Computed values

We ran PBE0-D3(BJ) on r2SCAN+rVV10 geometries on the reaction As-Se + H2O → As-OH + H-Se of one molecule with one As-Se bond in As<sub>2</sub>Se<sub>3</sub> glass (single site chosen for a low-energy TS and product: bond length 2.4 Å, As under attack bound to 3 Se, departing Se bound to 2 As with a bond angle of 86°) (remark: a learned potential made the glass) and found that its calculated band gap at Γ of the host cell before the molecule is added is 2.62 eV and its calculated E<sub>g</sub> (supercell, Γ, pre-reaction complex) is 2.47 eV. When the gas-phase reaction AlEtCl2 → AlCl2 + Et is calculated with PBE0-D3(BJ) (remark: not checked against measurements), the enthalpy of bond dissociation at 298 K is 310.8 kJ/mol and the reaction entropy ΔS<sub>r</sub> (298 K, 1 bar) is 178 J/(mol K). We ran transition-state theory with Eckart tunneling on ωB97M-V//ωB97X-D3(BJ) (ωB97X-V for some structures) on Co(CH2CHCH2)(CO)3 + AlCl3 → CoCl(CO)3 + Al(CH2CHCH2)Cl2 (gas-phase ligand exchange) (remark: not checked against measurements; needs a change of spin, so may be far slower; overstated, as the saddle lies below the reactants) and found that its base-10 logarithm of the high-pressure-limit probability of reaction per collision on the singlet potential energy surface at 100 °C is -4.5, its base-10 logarithm of the high-pressure-limit probability of reaction per collision on the singlet potential energy surface at 200 °C is -4.7, its base-10 logarithm of the high-pressure-limit probability of reaction per collision on the singlet potential energy surface at 300 °C is -4.8 and its base-10 logarithm of the high-pressure-limit probability of reaction per collision on the singlet potential energy surface at 400 °C is -5.0. We ran r2SCAN+rVV10 on the polar o-phase of HfO<sub>2</sub> (Pca2_1) with Si substituting 3.12% of the cations and 1.56% of the O sites left vacant without charge compensation (at zero stress, single quasirandom Hf<sub>31</sub>SiO<sub>63</sub> supercell without domain walls, tensor axes: 1 long axis, 3 along P (P = 0 in fluorite)) (remark: not checked against measurements) and found that its piezoelectric charge coefficient (d33) is -2.7 pm/V, its piezoelectric charge coefficient (d31) is -2.7 pm/V, its piezoelectric charge coefficient (d32) is -1.2 pm/V, its piezoelectric charge coefficient (d15) is -3.0 pm/V, its piezoelectric charge coefficient (d24) is 8.6 pm/V and its effective piezoelectric coefficient d33,f of a clamped film along c is -3.85 pm/V. We ran r2SCAN+rVV10//rev-vdW-DF2 on Mo(321): cyclo[CH(CH<sub>2</sub>CH<sub>3</sub>)CH<sub>2</sub>CH<sub>2</sub>CH<sub>2</sub>CH<sub>2</sub>CH<sub>2</sub>]* → cyclo[C(CH<sub>2</sub>CH<sub>3</sub>)CH<sub>2</sub>CH<sub>2</sub>CH<sub>2</sub>CH<sub>2</sub>CH<sub>2</sub>]* + H* (remark: not checked against measurements) and found that its reaction energy relative to isolated adsorbed species, without coadsorbate interactions is -0.60 eV. When MAX-phase Nb<sub>2</sub>GaC (DFT-r2SCAN optimised crystal structure) is calculated with r2SCAN + SOC + Boltzmann transport with a constant mean free path (remark: the same calculation in r2SCAN missed its lab check; so anisotropic that a polycrystal's value can lie far from the mean), the n<sub>H</sub>(295 K) from the magnitude of the mean Hall coefficient is 28.2 ×10²² cm⁻³ and the μ<sub>H</sub>/λ at 295 K (mean free path λ in nm) is 0.165 cm² V⁻¹ s⁻¹. When a Mo atom (bonded to 6 F, and to O of the surface) of intact adsorbed MoF6 on amorphous HfO<sub>2</sub> with 6.7 OH groups/nm² (0.84 nm⁻² coverage) is calculated with r2SCAN+rVV10 (remark: one small patch, and a learned potential made the glass; partly dissociated, with a bond stretched by over 18%; a bond of the surface opens), the minimum Mo–F bond length is 1.85 Å, the max. Mo-F bond distance is 2.24 Å, the d(Mo–O_surf) is 1.73 Å and the height above the topmost non-hydrogen atom of the adsorbate-free surface is 0.2 Å. When a Ga atom (neighbours O at 1.88, 1.89, 1.94, 1.98 and 1.99 Å; nearest metal Ga at 2.80 Å; 2.9 Å from the defect) at interstitial H (charge 0; as H on metal; nearest metals Ga at 2.1 Å, Ga at 2.2 Å, Ga at 2.9 Å, Ga at 2.9 Å and In at 3.1 Å) in non-crystalline In-Ga oxide of metal composition In:Ga = 1:5 is calculated with LAK on r2SCAN geometries (remark: a learned potential made the glass; the structure isn't a minimum in HSE06; the isotropic part lacks core polarization; this form is never the stable one in HSE06), the ⁶⁹Ga isotropic HFC constant is -33.8 MHz, the smallest-magnitude ⁶⁹Ga A-tensor principal value is -33.1 MHz, the intermediate-magnitude ⁶⁹Ga A-tensor principal component is -33.7 MHz and the largest-magnitude principal value of the ⁶⁹Ga hyperfine tensor is -34.5 MHz. We ran DFT (r2SCAN) on an In atom (with a share of the trapped electrons; neighbours O at 2.16, 2.18 and 2.22 Å; nearest metal In at 2.90 Å; 2.62 Å from the defect) at interstitial H (charge -1; as a hydroxyl; nearest metals In at 2.4 Å, In at 2.5 Å, In at 2.5 Å, In at 2.6 Å and In at 3.1 Å) in amorphous In-Ga-Zn oxide (In:Ga:Zn = 10:1:1) (remark: a learned potential made the glass; it may ionize in a larger cell; metals trap two of the electrons, and in HSE06 such forms are almost never as stable as charge +1; includes a lasting rearrangement of the glass) and found that its gain ΔN<sub>s</sub> in sphere-integrated s-state occupation, referenced to the same atom in the defect-free system is 0.23. When the reactant complex of the gas-phase oxidative addition Ru(CH3)Cp(CO) + NH3 → RuH(CH3)(NH2)Cp(CO) (singlet) is calculated with ωB97M-V//ωB97X-D3(BJ) (remark: not checked against measurements), the enthalpy at 298 K with respect to the infinitely separated reactants is -113.3 kJ/mol. When the transition state for diffusion of B into the Si-terminated C54-TiSi2(111) surface (axes a < b < c, 1.5 B atoms/nm², between its most stable site on the surface and that up to 2.15 Å deep) is calculated with rev-vdW-DF2 (remark: the clean surface is partly reconstructed), the B local-mode frequency, lower of two normal to the migration path, host frozen is 494 cm^-1 and the higher frequency of the two B modes orthogonal to the reaction coordinate in a rigid host is 708 cm^-1. When the gas-phase dissociation SnCl2(OMe)⁻ → SnCl2 + OCH3⁻ is calculated with ωB97M-V//ωB97X-D3(BJ) (remark: not checked against measurements), the ΔE<sub>diss</sub>(0 K) is 3.63 eV. We ran harmonic transition-state theory on rev-vdW-DF2 on the reaction Al(C2H5)(Cp)* → Al(C2H5)* + (Cp)* on Al/Rh-terminated RhAl(110) (remark: this method missed its lab check on barriers) and found that its log10(k<sub>f</sub>/s⁻¹) at 200 °C is 10.5, its log10(k<sub>f</sub>/s⁻¹) at 300 °C is 11.0, its log10(k<sub>f</sub>/s⁻¹) at 400 °C is 11.4 and its log10 k<sub>b</sub> (s⁻¹ per site, unit coverages) at 300 °C is 10.1. When Sb-substituted 4H-SiC (P63mc, 2.78% of Si atoms replaced, dopant density 1.3×10²¹ cm⁻³) (dopants: neutral and periodic, site: quasi-cubic, neighbors: 4 C, lattice: undoped r2SCAN, site symmetry: 3m, SOC: off) is calculated with LAK on r2SCAN geometries (remark: the same calculation in HSE06 missed its lab check; another form is close in energy, and other methods may prefer it), the Fermi energy E<sub>F</sub> above the valence-band maximum (VBM) is 3.300 eV, the optical (conductivity) effective mass of electrons is 0.457 mₑ and the ħω_p is 2.01 eV. We ran HISS on interstitial H atom in the vicinity of the a-HfO<sub>2</sub>/a-SiO<sub>2</sub> interface (on the a-SiO<sub>2</sub> side, 4.0 Å from interface 2, bonds: 1 O at charge +1, 1 Si at charge -1) (remark: one site in one model; a metastable level in HSE06; its depth differs with its charge; the same calculation in HSE06 missed its lab check) and found that its (+1/0) charge transition level above the a-HfO<sub>2</sub> VBM is 5.24 eV. When an In atom (bonded to 5 O; 3.91 Å from the defect) at an O vacancy (charge 0; the missing O was bonded to 4 In; nearest metals In at 1.7 Å, In at 2.1 Å, In at 2.5 Å, In at 2.6 Å and Ga at 3.8 Å) in amorphous In-Ga oxide (In:Ga = 1:1) is calculated with LAK on r2SCAN geometries (remark: such values missed their lab check, which had only other elements; a learned potential made the glass; includes a lasting rearrangement of the glass), the quadrupole coupling constant C_Q of ¹¹⁵In is -257 MHz.